Simulation summary

| Formula | Symmetry | Case | Theory | Computed band gap Eg [eV] |
|---|---|---|---|---|
| FrCsPb2F6 | Fm-3m | -0.8% (111) biaxial strain | B3LYP | 4.46 |